DFT results

According to r2SCAN, Mo diffusion along the coincidence interface of Ru(0001) with O-terminated α-quartz SiO2(0001) (domain-matched at 13:4 surface unit cells, 13.9° twist, SiO2 carrying strains of -0.9% and -0.9%) (remark: this method missed its lab check; an idealized interface; metastable, as the host can rebuild around the defect) has an energy difference between the Mo interstitial or interstitialcy and the most stable state of Mo there of 0.55 eV.